Simulation summary

Crystal, Symmetry, System, Theory, Remark, Defect formation energy [eV]
Zr5Ge3O, P63/mcm, "neutral Zr vacancy (17-fold site), 36-atom cell, from the pure elements", DFT-PBEsol, -, 2.8
BiAuPd₁₄, "P4/mmm, #123", "neutral Au on the Pd site (site 4 of 5), 32-atom supercell, referenced to the pure elements", DFT-PBEsol, -, -0.2
Zn₂CdSeTe₂, "I4̄m2, #119", "neutral Zn on the Cd site, 30-atom supercell, referenced to the pure elements", PET-OMat-S (machine-learned potential), -, -0.1
ordered Sn₀.₂₅Si₀.₂₅Ge₀.₅, "P3m1, #156", "neutral Ge on the Si site (next to 1 Ge and 3 Sn), 32-atom supercell, referenced to the pure elements", r2SCAN+rVV10, doubtful: it includes the strain energy of another functional's geometry, -0.1
Si4Ge3Sn, Cmm2, "neutral Ge vacancy (next to 1 Ge, 2 Si and 1 Sn), 32-atom cell, from the pure elements", DFT-HSE06, doubtful: it includes the strain energy of another functional's geometry, 2.9
In2Ga2Se3Te, Cm, "neutral Te vacancy, 48-atom cell, from the pure elements", rVV10, -, 2.0
Mo₃TiS₆Se₂, "Pmm2, #25", "neutral S monovacancy (next to 2 Mo and 1 Ti), 24-atom supercell, referenced to the pure elements", HSE06+D3(BJ), doubtful: it includes the strain energy of another functional's geometry, 2.9
Cs2InCrBr6, Fm-3m, "neutral Br vacancy, 30-atom cell, from the pure elements", DFT-HSE06, not the ground state, 1.3
InZnGeN₃, "P2₁, #4", "neutral Zn on the Ge site, 36-atom supercell, referenced to the pure elements", r2SCAN+D3(BJ), doubtful: it includes the strain energy of another functional's geometry, 3.7
Y8GaAl2, P-1, "neutral Al interstitial, 33-atom cell, from the pure elements", BEEF-vdW, doubtful: it includes the strain energy of another functional's geometry, -0.1
NiTa₃S₆, "P6₃22, #182", "neutral Ni on the Ta site (site 2 of 2), 40-atom supercell, referenced to the pure elements", DFT-HSE06, doubtful: it includes the strain energy of another functional's geometry, 3.9
Ge₂SbS₃, "P1̄, #2", "neutral Sb monovacancy, 36-atom supercell, referenced to the pure elements", PET-OMat-S (machine-learned potential), doubtful: it includes the strain energy of another functional's geometry, -0.2
Sn₃TiS₆Se₂, "R3̄m, #166", "neutral S monovacancy, 24-atom supercell, referenced to the pure elements", PET-OMat-S+D3(BJ) (machine-learned potential), -, 1.4
AlZnCo₂Ir₂Ti₂, "P4̄m2, #115", "neutral Zn on the Al site, 32-atom supercell, referenced to the pure elements", SevenNet-0 (machine-learned potential), -, 1.4
thallous oxide (Tl₂O), "R3̄m, #166", "neutral interstitial Cu atom, 24-atom cell, O-rich growth conditions", DFT-HSE06, doubtful: it includes the strain energy of another functional's geometry, 1.1
KTe₃O₆F, "R3̄, #148", "neutral F monovacancy, 44-atom supercell, referenced to the pure elements", BEEF-vdW, doubtful: it includes the strain energy of another functional's geometry, 4.4
MnZr₆Si₂, "P31m, #157", "neutral Si monovacancy, 27-atom supercell, referenced to the pure elements", SevenNet-l3i5 (machine-learned potential), -, 2.9
ordered In₀.₅Al₀.₅As₀.₃₇₅Sb₀.₆₂₅, "Fmm2, #42", "neutral Al monovacancy (next to 2 As and 2 Sb), 32-atom supercell, referenced to the pure elements", DFT-PBEsol, -, 2.5
ordered HfGa₀.₅Al₁.₅, "R3̄m, #166", "neutral Hf on the Ga site, 24-atom supercell, referenced to the pure elements", DFT-HSE06, doubtful: it includes the strain energy of another functional's geometry, 2.0
C14 Be2W, P63/mmc, "neutral H interstitial, 36-atom cell, Be-rich", DFT-PBEsol, -, 0.5
Al₃In₃PSb₅, "P3m1, #156", "neutral In on the Al site (site 3 of 3), 36-atom supercell, referenced to the pure elements", PET-OMat-S (machine-learned potential), -, 0.1
Al₂Mo₅Ti, "P4̄m2, #115", "neutral Ti on the Al site, 32-atom supercell, referenced to the pure elements", PET-OMat-S (machine-learned potential), -, 0.9
RbGeO₆I, "P312, #149", "neutral interstitial Ge, 27-atom supercell, referenced to the pure elements", r2SCAN+SOC, -, 0.7
RhIrFeV, "I4̄m2, #119", "neutral Ir monovacancy, 32-atom supercell, referenced to the pure elements", DFT-PBEsol, doubtful, 3.1